At the transition-state theory on r²SCAN+rVV10 level, the reaction W(CO)6 → W(CO)5* + CO (neutral ligand's displacement) on hydroxylated m-HfO₂(1̄11), OH_t = 2.3 nm⁻² and OH_br = 2.3 nm⁻² (t = terminal, br = bridging) (1.31 nm² supercell) (remark: not checked against measurements; a more strongly bound state lies off this path; the barrier may be largely the molecule's release from another site) shows a base-10 logarithm of the rate constant (s⁻¹) at 100 °C, with the adsorbed state as the initial state of -5.3, a base-10 logarithm of the rate constant (s⁻¹) at 200 °C, with the adsorbed state as the initial state of -1.5, a base-10 logarithm of the rate constant (s⁻¹) at 300 °C, with the adsorbed state as the initial state of 1.0 and a base-10 logarithm of the rate constant (s⁻¹) at 400 °C, with the adsorbed state as the initial state of 2.8.
At the r²SCAN+rVV10 level, the band of the Si-O stretch of OH bonded to Si (mixed with the bend of OH bonded to Si; motion of the slab's own bonds; the higher in wavenumber of 2 such; 2 modes per cell) at the reacting site after the step O-SiMe3* + AlMe2(OiPr) → O-AlMe(OiPr)* + SiMe4 (earlier: SiMe3(NMe2) binds at O-H and loses NMe2 as HNMe2) on α-cristobalite SiO2(101) with 4.9 single silanols per nm² (1.6 nm² cell) (remark: not checked against measurements; the product may have lower forms) shows an IR band intensity per simulation cell (electric field along the surface normal) of 86 km/mol.